Calculated properties

[r2SCAN + spin-orbit coupling] tetragonal Zr3Te (I-4, No. 82), r2SCAN-relaxed structure: specific Sharvin conductance, (001) plane = 0.148 ×10¹⁵ S/m², specific Sharvin conductance, (100) plane = 0.179 ×10¹⁵ S/m², specific Sharvin conductance, (110) plane = 0.184 ×10¹⁵ S/m², specific Sharvin conductance, (101) plane = 0.160 ×10¹⁵ S/m², specific Sharvin conductance, (111) plane = 0.167 ×10¹⁵ S/m²
[r2SCAN + spin-orbit coupling] orthorhombic ZrSn2 (Fddd, No. 70), structure optimized with r2SCAN, axes chosen so that c > b > a: specific Sharvin conductance, (001) plane = 0.367 ×10¹⁵ S/m², specific Sharvin conductance, (100) plane = 0.450 ×10¹⁵ S/m², specific Sharvin conductance, (010) plane = 0.387 ×10¹⁵ S/m², specific Sharvin conductance, (110) plane = 0.433 ×10¹⁵ S/m², specific Sharvin conductance, (101) plane = 0.426 ×10¹⁵ S/m², specific Sharvin conductance, (011) plane = 0.409 ×10¹⁵ S/m²
[LAK] FeB-type HfSi (Pnma), r2SCAN structure, axes b < c < a: specific Sharvin conductance, (111) plane = 0.240 ×10¹⁵ S/m²
[LAK] orthorhombic titanium diphosphide (Pnma, No. 62), after r2SCAN structural relaxation, unit cell with b < a < c: specific Sharvin conductance, (001) plane = 0.118 ×10¹⁵ S/m², specific Sharvin conductance, (100) plane = 0.194 ×10¹⁵ S/m², specific Sharvin conductance, (010) plane = 0.206 ×10¹⁵ S/m², specific Sharvin conductance, (110) plane = 0.207 ×10¹⁵ S/m², specific Sharvin conductance, (101) plane = 0.177 ×10¹⁵ S/m², specific Sharvin conductance, (011) plane = 0.196 ×10¹⁵ S/m²
[GGA-PBEsol] CsCl-type LiAg, r2SCAN-relaxed structure: specific Sharvin conductance, (001) plane = 0.769 ×10¹⁵ S/m², specific Sharvin conductance, (110) plane = 0.745 ×10¹⁵ S/m², specific Sharvin conductance, (111) plane = 0.806 ×10¹⁵ S/m²
[r2SCAN + spin-orbit coupling] CrB-type ZrAl (Cmcm, No. 63), r2SCAN-optimized geometry with lattice parameters a < c < b: specific Sharvin conductance, (111) plane = 0.699 ×10¹⁵ S/m²
[HSE] CrB-type VB (Cmcm), r2SCAN structure, axes c < a < b: specific Sharvin conductance, (111) plane = 0.507 ×10¹⁵ S/m²
[r²SCAN] hexagonal Sc5Si3 (P6_3/mcm, No. 193), r2SCAN-relaxed structure: specific Sharvin conductance, (0001) plane = 0.240 ×10¹⁵ S/m², specific Sharvin conductance, (10-10) plane = 0.228 ×10¹⁵ S/m², specific Sharvin conductance, (11-20) plane = 0.225 ×10¹⁵ S/m², specific Sharvin conductance, (10-11) plane = 0.244 ×10¹⁵ S/m²